Formula  Symmetry  Case  Method  Remark  Work function [eV]
CrFeSb4  P2/m  (110) slab, film thickness 5.5 Å  r²SCAN  -  4.14
Hf2Ti4In3  C2/m  (100) slab, film thickness 13.8 Å  PBEsol  -  3.86
SrIrSi  P2_13  (001) slab, film thickness 6.4 Å  r²SCAN+D3(BJ)  -  3.32
Hf4SbAsP2  P-6m2  (11-20) surface, 5.6 Å film  HSE06  -  4.00
ScGeTe3  P21/m  sheet, 1 layer  LDA  -  5.54
ScNi2Zn  P4/mmm  (110) surface, 4.4 Å film  LDA  -  4.12
ScPtSn  -  (110) film, about 9 Å thick  rMS-RPBEl  -  3.66
PtCu4  I4/mmm  (110) slab, film thickness 7.7 Å  r²SCAN+SOC  -  4.93
WB4  P63/mmc  (10-10) surface, 5.1 Å film  HSE06  -  4.56
Au4AgSn  C2/m  (010) surface, 13.2 Å film  r²SCAN  -  4.79
PdNi4  -  (110)-oriented film, around 8 Å thick, {210} surface in the parent cubic setting, substitutional Fe on the outermost Ni sites  r²SCAN  -  3.91
Fe4Al3  -  (001)-oriented film, around 10 Å thick, {100} surface in the parent cubic setting, substitutional Si on the outermost Al sites  HISS  doubtful  4.74
LaAg4Al2  -  (100)-oriented film, slab thickness of about 10 Å, surface indexed in the ordered cell  PBEsol  -  3.98
Mg3Y3RhPd2  P-62m  (10-10) surface, 12.6 Å film  r²SCAN+D3(BJ)-ATM  -  3.04
BaPdZn2  R3m  (11-20) slab, film thickness 4.4 Å  HSE06  -  2.35
Zr6CN2  P-31m  (10-10) surface, 4.9 Å film  HSE06  -  2.91
Hf5C4N  C2/m  (100) slab, film thickness 9.4 Å  r²SCAN  -  4.11
ZrPd2Ag  P4/mmm  (110) slab, film thickness 9.7 Å  v2-sregTM  -  4.37
iron chromium sulfide  C2/m  (010) slab, film thickness 7.8 Å  PBEsol  doubtful  5.08
W3Te4  -  (10-11)-oriented film, approximately 14 Å thick, with S on the outermost Te sites  rev-vdW-DF2  -  4.96
Nb3WSe8  Cm  sheet, 1 layer  r²SCAN+D3(BJ)  -  5.57
Sc2ZrPd  P4/mmm  (110) slab, film thickness 11.6 Å  HISS  -  3.42
WPt4  I4/m  (110) slab, film thickness 13.2 Å  optB86b-vdW  -  5.26
TiTaCu  P4/nmm  (100) slab, film thickness 8.0 Å  HSEsol  -  3.63
Pt2PdCu3  P4/mmm  (110) slab, film thickness 5.8 Å  LDA  -  5.51
RbCuTe3  C2/c  (001) slab, film thickness 15.4 Å  PBEsol  -  4.72
CaLaPdAu  F-43m  (110) slab, film thickness 5.1 Å  rMS-RPBEl  -  2.42
Sr2Au3Al6  P-62m  (10-10) slab, film thickness 6.9 Å  r²SCAN+SOC  -  3.42
AuAgIn  -  (001) film, about 9 Å thick  HSE06  -  4.46
Hf4In2BN  P-3m1  (10-10) slab, film thickness 8.6 Å  HISS  -  3.88
MgSc2Mn  P4/mmm  (110) surface, 6.7 Å film  PBEsol  -  3.57
Ca4RhAu3  R-3m  (10-10) surface, 5.7 Å film  HSE06  -  2.88